Task: estimate the PBEsol on r²SCAN geometries result for dissolved Ag in Ti (P63/mmc) (remark: the same calculation in r2SCAN missed its lab check on differences between solutes).
Answer: equilibrium activation energy of diffusion by vacancies, from its most stable site 2.81 eV

Q: What does optB86b-vdW on r²SCAN geometries give for cobalt impurity atoms dissolved in cubic Rh (Fm-3m, No. 225) (remark: the same calculation in r2SCAN missed its lab check on differences between solutes)?
A: The equilibrium activation energy of diffusion by vacancies, from its most stable site is 3.63 eV.

Q: What does optB86b-vdW on r²SCAN geometries give for lithium impurity atoms dissolved in cubic Ir (Fm-3m, No. 225) (remark: the same calculation in r2SCAN missed its lab check on differences between solutes)?
A: The equilibrium activation energy of diffusion by vacancies, from its most stable site is 4.13 eV.

Q: What does RPBE on r²SCAN geometries give for silicon impurity atoms dissolved in cubic W (Im-3m, No. 229) (remark: the same calculation in r2SCAN missed its lab check on differences between solutes)?
A: The equilibrium activation energy of diffusion by vacancies, from its most stable site is 4.69 eV.

Q: What does optB86b-vdW on r²SCAN geometries give for dissolved Al in Zr (P63/mmc) (remark: the same calculation in r2SCAN missed its lab check on differences between solutes)?
A: The equilibrium activation energy of diffusion by vacancies, from its most stable site is 3.19 eV.

Q: What does optB86b-vdW on r²SCAN geometries give for silver impurity atoms dissolved in cubic Cu (Fm-3m, No. 225) (remark: the same calculation in r2SCAN missed its lab check on differences between solutes)?
A: The equilibrium activation energy of diffusion by vacancies, from its most stable site is 1.74 eV.

Task: estimate the optB86b-vdW on r²SCAN geometries result for nickel impurity atoms dissolved in hexagonal Ru (P63/mmc, No. 194) (remark: the same calculation in r2SCAN missed its lab check on differences between solutes).
Answer: equilibrium activation energy of diffusion by vacancies, from its most stable site 4.81 eV

Task: estimate the optB86b-vdW on r²SCAN geometries result for aluminum impurity atoms dissolved in hexagonal Re (P63/mmc, No. 194) (remark: the same calculation in r2SCAN missed its lab check on differences between solutes).
Answer: equilibrium activation energy of diffusion by vacancies, from its most stable site 4.83 eV

Q: What does optB86b-vdW on r²SCAN geometries give for tungsten impurity atoms dissolved in cubic Mo (Im-3m, No. 229) (remark: the same calculation in r2SCAN missed its lab check on differences between solutes)?
A: The equilibrium activation energy of diffusion by vacancies, from its most stable site is 4.32 eV.

Q: What does PBEsol on r²SCAN geometries give for titanium impurity atoms dissolved in cubic Ta (Im-3m, No. 229) (remark: the same calculation in r2SCAN missed its lab check on differences between solutes)?
A: The equilibrium activation energy of diffusion by vacancies, from its most stable site is 3.93 eV.

Task: estimate the PBEsol on r²SCAN geometries result for silicon impurity atoms dissolved in hexagonal Os (P63/mmc, No. 194) (remark: the same calculation in r2SCAN missed its lab check on differences between solutes).
Answer: equilibrium activation energy of diffusion by vacancies, from its most stable site 5.61 eV

Q: What does DFT (r2SCAN) give for aluminum impurity atoms dissolved in hexagonal Hf (P63/mmc, No. 194) (remark: this method missed its lab check on differences between solutes)?
A: The equilibrium activation energy of diffusion by vacancies, from its most stable site is 3.61 eV.